When a (11-20)-oriented surface of La2PtSe (lanthanum platinum selenide) [#194] (d_slab = 6.2 Å) is calculated with vdW-DF2 (remark: doubtful: the gap is so narrow that the bands may be crossed or inverted), the calculated minimum direct band gap is 0.137 eV.
We ran DFT-PBEsol on Sc substituting for Zr in Mg2ZrTiN4 [P2/m] (1 in 4) and found that its energy of substitution is 0.97 eV.
We ran DFT-PBEsol on a (110)-oriented surface of Zr3ZnO (zirconium zinc oxide) [#63] (d_slab = 12.9 Å) and found that its specific surface energy is 1.98 J m⁻².
When S_Te in a sheet of Zr3Se4Te2 (25% S substitution) is calculated with DFT (LDA), the electron affinity is 5.31 eV.
We ran DFT-HSE06 on Vac_Hg[0] in Hg2NbF6 (mercury niobium fluoride) [#162] (27-site supercell) and found that its density of states within about 0.4 eV of the Fermi energy is 0.059 states/eV per atom.
We ran DFT-r2SCAN on a (110)-oriented surface of TaNbW2 intermetallic [#123] (d_slab = 11.3 Å) and found that its specific surface energy is 2.97 J m⁻².
When the (10-11) surface of PdNi2 [P-3m1] (8.8 Å film) is calculated with DFT-r2SCAN, the total magnetic moment per atom is 0.65 μB/atom.
We ran DFT (LDA) on a (110) film of Fe2PtAu (about 8 Å thick) and found that its calculated energy gap is 0.00 eV.
We ran DFT-r2SCAN on Vac_Hf[0] (site 1 of 2) in HfTaNbC3 (hafnium tantalum niobium carbide) [#99] (48-atom host supercell, chemical potentials taken from the elemental phases) and found that its defect formation enthalpy ΔHf is 7.05 eV.
When Sc8SnSb5 (scandium tin antimonide) [#82] is calculated with DFT-r2SCAN, the density of states within about 0.4 eV of the Fermi energy is 0.922 states/eV per atom.
When a (001)-oriented surface of Nb4SbSe8 [#216] (d_slab = 5.3 Å) is calculated with PBEsol+DMFT, the highest long-lived on-site d-electron moment in the paramagnetic (PM) phase is 0.383 μB, the maximum instantaneous local moment of a d shell is 1.693 μB and the mass enhancement factor is 1.357.
We ran DFT-PBEsol on Ga2Al2N3As [#8] (remark: doubtful: it relaxed to a cell whose proportions differ from the given one's by over 8%) and found that its density of states within about 0.4 eV of the Fermi energy is 0.062 states/eV per atom.